Computed values

1. Al6P3As2Sb (Cm): DD-RSH-CAM theoretical widest gap near the Fermi level 1.583 eV, theoretical gap between filled and empty levels 1.583 eV
2. Pb4SeTe3 (C2/m), neutral Se vacancy, 48-atom cell: hybrid DFT (HSE06) theoretical widest gap near the Fermi level 0.922 eV, theoretical gap between filled and empty levels 0.922 eV